Ni₂CuAl₃ (space group P3m1, #156) / EAM (force field) (remark: doubtful: it relaxed to a cell whose proportions differ from the given one's by over 8%) / lowest Γ-point phonon frequency excluding acoustic modes (imaginary reported as negative) 49.38 cm⁻¹
C₁₀Br₈N₂ (space group P2₁/c, #14), pressure: 3 GPa / MACE-MPA-0+D3(BJ) (machine-learned potential) / lowest Γ-point phonon frequency excluding acoustic modes (imaginary reported as negative) 12.44 cm⁻¹
Pb₂SnSiP₄ (space group I4̄, #82) / LDA (remark: doubtful: it relaxed to a cell whose proportions differ from the given one's by over 8%) / lowest Γ-point phonon frequency excluding acoustic modes (imaginary reported as negative) 36.47 cm⁻¹
Pt₅Cu (space group Amm2, #38) / SevenNet-l3i5 (machine-learned potential) / lowest Γ-point phonon frequency excluding acoustic modes (imaginary reported as negative) 46.17 cm⁻¹
VCo2Pt (space group P4/mmm) / PBEsol / lowest Γ-point phonon frequency excluding acoustic modes (imaginary reported as negative) 103.8 cm⁻¹
ScHfAu₄Si₂ (space group Amm2, #38) / PBEsol / lowest Γ-point phonon frequency excluding acoustic modes (imaginary reported as negative) 45.62 cm⁻¹
Hf₃TaTi₄ (space group P4/mmm, #123) / MACE-MPA-0 (machine-learned potential) / lowest Γ-point phonon frequency excluding acoustic modes (imaginary reported as negative) 50.71 cm⁻¹
As4GeS8 (space group F-43m) / vdW-DF3-opt2 / lowest Γ-point phonon frequency excluding acoustic modes (imaginary reported as negative) 59.85 cm⁻¹
KZrCl₃ (space group P6₃/mmc, #194) / PET-OMat-S (machine-learned potential) / lowest Γ-point phonon frequency excluding acoustic modes (imaginary reported as negative) -51.85 cm⁻¹
NaInHfF₆ (space group P312, #149) / PET-OMat-S (machine-learned potential) / lowest Γ-point phonon frequency excluding acoustic modes (imaginary reported as negative) 50.17 cm⁻¹
BaSrTa₂O₆ (space group P4/mmm, #123) / MACE-MPA-0 (machine-learned potential) / lowest Γ-point phonon frequency excluding acoustic modes (imaginary reported as negative) 60.59 cm⁻¹
C₁₉H₁₅NO₆S₄ (space group P1̄, #2), pressure: 0.5 GPa / MACE-MPA-0+D3(BJ) (machine-learned potential) / lowest Γ-point phonon frequency excluding acoustic modes (imaginary reported as negative) 35.45 cm⁻¹
TaMnNi₆ (space group P4/mmm, #123) / r2SCAN / lowest Γ-point phonon frequency excluding acoustic modes (imaginary reported as negative) 130.3 cm⁻¹
MgZn₂O₃ (space group P3m1, #156), +2.4% [112̄0] uniaxial strain / PBEsol / lowest Γ-point phonon frequency excluding acoustic modes (imaginary reported as negative) 54.81 cm⁻¹
La₄AsS₇ (space group P4̄m2, #115) / PBEsol / lowest Γ-point phonon frequency excluding acoustic modes (imaginary reported as negative) 50.24 cm⁻¹
MgPt₂Al (space group P4/mmm, #123) / PET-OMAD-S (machine-learned potential) / lowest Γ-point phonon frequency excluding acoustic modes (imaginary reported as negative) 75.24 cm⁻¹
Hf₃Mo₄N₇ (space group C2/m, #12) / PBEsol / lowest Γ-point phonon frequency excluding acoustic modes (imaginary reported as negative) -26.30 cm⁻¹
Hg₃ZnSe₂Te₂ (space group R3m, #160) / LDA / lowest Γ-point phonon frequency excluding acoustic modes (imaginary reported as negative) 22.82 cm⁻¹
Li2UO4 (space group Cmmm) / revPBE0 (remark: doubtful: it relaxed to a cell whose proportions differ from the given one's by over 8%) / lowest Γ-point phonon frequency excluding acoustic modes (imaginary reported as negative) -145.5 cm⁻¹
Sr₃Sc₂O₆ (space group I4/mmm, #139) / SG4 / lowest Γ-point phonon frequency excluding acoustic modes (imaginary reported as negative) 63.22 cm⁻¹ / average electronic part of the relative permittivity 4.108 / n∞ (orientational average) 2.027 / ne − no -0.012
NaBrF₆ (space group R3̄m, #166) / optB88-vdW / lowest Γ-point phonon frequency excluding acoustic modes (imaginary reported as negative) -126.2 cm⁻¹
inverse perovskite La₃InN, ε_biax = +1.5% in the (001) plane / PET-OMat-S (machine-learned potential) / lowest Γ-point phonon frequency excluding acoustic modes (imaginary reported as negative) 75.49 cm⁻¹
Nb6Mo (space group R-3) / GFN1-xTB (tight binding) / lowest Γ-point phonon frequency excluding acoustic modes (imaginary reported as negative) 87.53 cm⁻¹
gallium antimonide, ε_biax = -2.4% in the (001) plane / PET-OMAD-S (machine-learned potential) / lowest Γ-point phonon frequency excluding acoustic modes (imaginary reported as negative) 220.0 cm⁻¹
Sc2HfIn (space group P4/mmm) / HSE06 / lowest Γ-point phonon frequency excluding acoustic modes (imaginary reported as negative) 97.58 cm⁻¹
strontium orthoplumbate (space group I4/mmm, #139) / vdW-DF-C09 / lowest Γ-point phonon frequency excluding acoustic modes (imaginary reported as negative) -57.80 cm⁻¹
ZnGa2SnN4 (space group Pm) / PBEsol / lowest Γ-point phonon frequency excluding acoustic modes (imaginary reported as negative) 101.7 cm⁻¹
SrIn₄Ge₃ (space group P4/mmm, #123) / SevenNet-0 (machine-learned potential) / lowest Γ-point phonon frequency excluding acoustic modes (imaginary reported as negative) 16.58 cm⁻¹
Al₄BP₅ (space group I4̄m2, #119) / GFN1-xTB (tight binding) / lowest Γ-point phonon frequency excluding acoustic modes (imaginary reported as negative) 87.30 cm⁻¹
MoCo₂PtSi₅ (space group Cm, #8) / MACE-MPA-0 (machine-learned potential) / lowest Γ-point phonon frequency excluding acoustic modes (imaginary reported as negative) 80.67 cm⁻¹
Ti₅MoCu₂ (space group I4/mmm, #139) / MACE-MPA-0 (machine-learned potential) / lowest Γ-point phonon frequency excluding acoustic modes (imaginary reported as negative) 48.42 cm⁻¹
Cl (space group Cmce) / rev-vdW-DF2 / lowest Γ-point phonon frequency excluding acoustic modes (imaginary reported as negative) 44.36 cm⁻¹